Computed values

Task: estimate the LDA result for F2Ge (P2_12_12_1) (-3% biaxial strain in the (100) plane).
Answer: effective mass of electrons 0.98 m0

Q: What does PBE give for ordered In0.5Al0.5N (Cm) (+2.4% uniaxial strain along [010])?
A: The effective mass of electrons is 0.15 m0.

Task: estimate the GFN1-xTB (tight binding) result for C6Si5Sn (Cm) (+0.75% uniaxial strain along [001]).
Answer: effective mass of electrons 0.71 m0

Task: estimate the PBE result for CsLiClBr (R3m) (at 1 GPa).
Answer: effective mass of electrons 0.42 m0

Q: What does PBEsol give for Ba3F2O5Y2 (I4/mmm)?
A: The effective mass of electrons is 0.44 m0.

Task: estimate the PBE result for NbO5Ta (Pm) (-1.5% uniaxial strain along [001]) (remark: doubtful).
Answer: effective mass of electrons 0.69 m0

Q: What does PBE give for cubic perovskite KNbO3 (-2.4% uniaxial strain along [111], other dimensions held) (remark: doubtful: the result may have an error that comes from the set-up or the analysis)?
A: The effective mass of electrons is 0.39 m0.

Q: What does PBE give for ordered In0.2Ga0.8P (Imm2) (+3% uniaxial strain along [100])?
A: The effective mass of electrons is 0.08 m0.

Q: What does PBE give for Al2O6SrZr (P4/mmm)?
A: The effective mass of electrons is 0.61 m0.

Task: estimate the PBE+D3(BJ) result for ordered WS1.25Se0.75 (Pm) (+1% biaxial strain in the (001) plane, other dimensions held).
Answer: effective mass of electrons 0.43 m0

Task: estimate the mBJ result for YAlGa2N4 (I-4) (-1.6% uniaxial strain along [001]).
Answer: effective mass of electrons 0.31 m0

Q: What does LAK give for orthorhombic CsSnBr3 (Pnma)?
A: The effective mass of electrons is 0.67 m0.

Task: estimate the PBEsol result for ordered Sn0.25Si0.75O2 (P3) (-1.5% biaxial strain in the (0001) plane).
Answer: effective mass of electrons 0.73 m0

Q: What does rSCAN give for a sheet of BiSc3Se3Te3?
A: The effective mass of electrons is 0.87 m0.

Task: estimate the PBEsol result for KLaHfTiO6 (F-43m).
Answer: effective mass of electrons 0.60 m0

Task: estimate the PBEsol result for O6Si2Zr (C222).
Answer: effective mass of electrons 0.62 m0

Task: estimate the PW91 result for 3C-CSi (remark: doubtful: the result may have an error that comes from the set-up or the analysis).
Answer: effective mass of electrons 0.30 m0
Measurements on CSi (F-43m) find an electron mass of 0.32 m_e (3C, conductivity).

Q: What does PBE+U give for AgInO8W2 (P2) (remark: doubtful)?
A: The effective mass of electrons is 2.18 m0.

Task: estimate the revTPSS result for Sb2Se3 (Pnma) (+2% biaxial strain in the (100) plane) (remark: doubtful).
Answer: effective mass of electrons 0.29 m0
Experimentally, unstrained Sb2Se3 (Pnma) has an electron mass of 2.2 m_e.

Q: What does LDA+SOC give for GeTe3Zn2 (P3m1) (remark: doubtful)?
A: The effective mass of electrons is 0.49 m0.

Task: estimate the TASK result for Pb3SSe2 (P-3m1) (remark: doubtful).
Answer: effective mass of electrons 0.18 m0

Q: What does PBE give for AsCCsY2 (P4mm) (remark: doubtful)?
A: The effective mass of electrons is 0.70 m0.

Task: estimate the PBE result for O2Sn (Fd-3m) (at 1.5 GPa).
Answer: effective mass of electrons 0.25 m0
As measured, O2Sn (P42/mnm) at ambient pressure has an electron mass of 0.3 m_e (density-of-states).

Task: estimate the PBE result for ZnSnPbCl6 (P312) (on the lattice of CdSnPbCl6).
Answer: effective mass of electrons 0.34 m0

Q: What does PBEsol give for GaInO3 (Cm) (-3% uniaxial strain along [010])?
A: The effective mass of electrons is 0.18 m0.

Task: estimate the LDA result for B3GaN2P2 (P-6m2).
Answer: effective mass of electrons 0.35 m0

Task: estimate the vdW-DF-cx result for Li4PbO4 (Cmcm).
Answer: effective mass of electrons 0.47 m0

Task: estimate the PBEsol result for a sheet of SSeW.
Answer: effective mass of electrons 0.41 m0

Task: estimate the optB88-vdW result for GaAl2N3 (P3m1).
Answer: effective mass of electrons 0.29 m0

Task: estimate the WC result for Al3PAs2 (Cc) (remark: doubtful).
Answer: effective mass of electrons 0.31 m0

Q: What does PBE+D3 give for PbGeF8 (C2/m)?
A: The effective mass of electrons is 0.79 m0.

Task: estimate the LAK result for Ruddlesden–Popper Li2O7SrTa2 (I4/mmm) (on the lattice of Li2CaTa2O7).
Answer: effective mass of electrons 0.46 m0